First-principles data

compound & symmetry & functional & density of electronic states g(E) within roughly 0.4 eV on either side of the Fermi level [states/eV per atom] & largest atomic spin magnetic moment [μB] \\
\hline
CrTiZr$_{2}$N$_{4}$ & P2/m, No. 10 & PBE & 0.424 & 1.835 \\